DFT results

According to PBE+D3(BJ), ZnSnAs2 in P-4m2 has an energy relative to the P3m1 structure of -43.06 meV/atom.
At the PBE level, a two-dimensional structure of HfSnSe4 (-1% uniaxial strain along a shortest lattice vector) shows a lattice constant a of 3.715 Å, a lattice constant b of 6.790 Å, a mean distance to the nearest neighbour of 2.701 Å, a height between the outermost atoms of 3.205 Å, a shortest distance from Se to its first shell of neighbours of 2.682 Å and a longest distance from Se to its first shell of neighbours of 2.814 Å.
At the PBE level, α-potassium bifluoride (+1.5% uniaxial strain along [100], other dimensions held) shows an energy relative to the unstrained cell of 0.060 meV/atom and a uniaxial stress, positive in tension of 0.653 GPa.
At the PBE level, tetragonal Fe6AlAsN2 in #121 shows an energy of formation of -0.17 eV per atom.
According to PBE+U, a two-dimensional structure of ordered W0.5Mo0.5Se2 has an electron affinity of 3.94 eV.
According to GFN1-xTB (tight binding), hexagonal NbMoS4 in #187 (+0.75% uniaxial strain along [11-20]) has a density of states within about 0.2 eV of the Fermi level of 0.747 states/eV per atom, an energy relative to the unstrained cell of 0.393 meV/atom and a uniaxial stress, positive in tension of 0.853 GPa.
According to PBEsol, CuNi3 in Pm-3m has a largest spin moment on one atom of 0.487 μB, a Poisson's ratio (Hill average) of 0.311, a longitudinal speed of sound in a polycrystal of 5.950 km/s, a transverse speed of sound in a polycrystal of 3.116 km/s and an elastic Debye temperature of 472.6 K.
At the bond-order (force field) level, trigonal ordered Zn0.5Cd0.5Te in #156 (-0.75% uniaxial strain along [11-20]) shows a volume of 30.6 Å³ per atom.
According to PBE, tetragonal ordered Hf0.5Zr0.5Se2 in #119 (-1.5% uniaxial strain along [001]) has an energy relative to the unstrained cell of 0.603 meV/atom and a uniaxial stress, positive in tension of -0.457 GPa.
At the r2SCAN+rVV10 level, ZrHg3 in Pm-3m shows a density of states within about 0.2 eV of the Fermi level of 0.814 states/eV per atom, a mean Fermi velocity of 4.011 10⁵ m/s, a shear modulus (Hill average) of 28.99 GPa, a Young's modulus (Hill average) of 79.33 GPa, an elastic constant C11 of 118.2 GPa and an elastic constant C12 of 91.33 GPa.
According to LDA, Rb5AgTe3 in P-62m has a volume of 43.5 Å³ per atom.
According to r2SCAN, trigonal ordered Mg0.5Zn0.5O in #164 (+2.4% uniaxial strain along [11-20], other dimensions held) has a hole mass (harmonic mean over directions) of 1.335 m_e, an energy relative to the unstrained cell of 5.309 meV/atom and a uniaxial stress, positive in tension of 7.264 GPa.